DFT results

We ran a study of an altermagnet's splitting in HSE06 (with r2SCAN's k-mesh correction) on BaMnO2 (space group P41212) (remark: from a coarse k-mesh) and found that its average altermagnetic splitting ⟨ΔE⟩ from HSE06 is 0.017 eV.

We ran r2SCAN on hexagonal barium tantalum selenide BaTaSe₃ (space group P6₃/mmc) and found that its mass density is 6.91 g cm⁻³, its energy of cohesion is 5.04 eV/atom and its Fermi-level density of states is 0.26 per eV per atom.

When tetragonal VSrHO₂ (space group P4/mmm) (transition: Néel) is calculated with r2SCAN fit to orders, Monte Carlo, the T_N (fit to magnetic configurations) is 429 K. Experiment gives VSrHO2 (P4/mmm) a Néel temperature of 378 K.

When tetragonal sodium nickel palladium oxide NaNiPd₂O₄ (space group P4₂/mmc) is calculated with r2SCAN, the maximum local moment m_max is 0.41 μ_B, the saturation magnetisation μ_0M_s is 0.07 T, the absolute value of the spin polarization at EF is 3 % and the magnetic energy difference ΔE = E_other − EFM (lowest-energy other order) is 49.5 meV per magnetic atom.

We ran PBE on cubic intermetallic Li₂PdBi (space group F4̄3m) and found that its volume is 18 A^3/atom.

We ran HSEsol on K2Ag3InTe4 (space group P42/nnm) and found that its computed band gap is 1.3 eV.

We ran r2SCAN on Yb3YMg3Al (space group R-3m) and found that its volume is 27 A^3/atom.

We ran r2SCAN on rhombohedral potassium yttrium antimonide K₉Y₄Sb₇ (space group R3m) and found that its volume is 43 A^3/atom.

We ran an optimally tuned hybrid with spin-orbit coupling on rhombohedral potassium copper phosphide K₃Cu₃P₂ (space group R3̄m) and found that its computed band gap is 2.3 eV.

When tetragonal Sc₂Na₂As₂O (space group I4/mmm) is calculated with r2SCAN+rVV10, the net magnetization is 0.0 μB/atom.

When tetragonal calcium chromate (space group I4₁/amd) is calculated with r2SCAN+U, the mass density is 3.17 g cm⁻³ and the energy relative to the most stable decomposition products is -159 meV/atom. As measured, it has a density of 3.12 g/cm³.

We ran r2SCAN on monoclinic tungsten manganese ruthenium phosphide W₂MnRuP₄ (space group Pc) and found that its maximum local moment m_max is 2.93 μ_B, its saturation magnetisation μ_0M_s is 0.00 T, its absolute value of the spin polarization at EF is 0.0 % and its magnetic energy difference ΔE = E_other − EFM (lowest-energy other order) is -93 meV per magnetic atom.

When rhombohedral FeCrB₂O₆ (space group R3̄) is calculated with r2SCAN+rVV10, the mass density is 4.30 g cm⁻³, the energy relative to the most stable decomposition products is -1 meV/atom and the energy of cohesion is 6.21 eV/atom.

We ran r2SCAN on tetragonal gadolinium beryllium silicide GdBe₂Si₂ (space group I4/mmm) and found that its maximum local moment m_max is 7.07 μ_B, its saturation magnetisation μ_0M_s is 0.00 T, its absolute value of the spin polarization at EF is 0.0 % and its magnetic energy difference ΔE = E_other − EFM (lowest-energy other order) is -32.1 meV per magnetic atom.

We ran r2SCAN+rVV10 on rhombohedral Ho₃SbS₆ (space group R3) (remark: 4f moments left out) and found that its net magnetization is 0.0 μB/atom.

When trigonal barium mercury tantalum oxide Ba₃HgTa₂O₉ (space group P3̄m1) is calculated with an optimally tuned hybrid with spin-orbit coupling, the computed band gap is 5.1 eV.

When hexagonal intermetallic YRhSn (space group P6̄2m) is calculated with r2SCAN, the enthalpy of formation is -1.0 eV/atom.

When tetragonal cadmium indium gallium telluride CdInGaTe₄ (space group I4̄) is calculated with r2SCAN, the mass density is 5.58 g cm⁻³, the energy relative to the most stable decomposition products is -1 meV/atom and the energy of cohesion is 2.69 eV/atom.

When tetragonal nickel molybdenum oxide NiMo₂O₆ (space group P4₂/mnm) is calculated with r2SCAN, the maximum local moment m_max is 1.53 μ_B, the saturation magnetisation μ_0M_s is 0.24 T and the magnetic energy difference ΔE = E_other − EFM (lowest-energy other order) is 1 meV per magnetic atom.

When tetragonal rubidium yttrium chromium fluoride Rb₄YCr₂F₁₂ (space group I4₁md) is calculated with r2SCAN+U, the maximum local moment m_max is 3.10 μ_B, the saturation magnetisation μ_0M_s is 0.00 T and the magnetic energy difference ΔE = E_other − EFM (lowest-energy other order) is -5 meV per magnetic atom.

When LiBeBO3 (space group C222) is calculated with r2SCAN, the enthalpy of formation is -2.6 eV/atom.

When NaLiFeO3 (space group C2/c) is calculated with r2SCAN+U, the mass density is 3.81 g cm⁻³ and the energy relative to the most stable decomposition products is 8 meV/atom.

We ran r2SCAN on V2MoFe2Be18 (space group Fd-3m) and found that its rigidity modulus is 104 GPa and its Young's modulus E is 250 GPa.

We ran PBEsol on LiGaH4 (space group I41/amd) and found that its enthalpy of formation is -0.1 eV/atom.